Computed values

rSCAN predicts that BaPbTi$_{2}$O$_{6}$ (space group R3m) (remark: doubtful: it includes the strain energy of another functional's geometry) has an enthalpy of mixing ΔH$_{mix}$ from the R3m end members BaTiO$_{3}$ and PbTiO$_{3}$ of 2.633 meV/atom.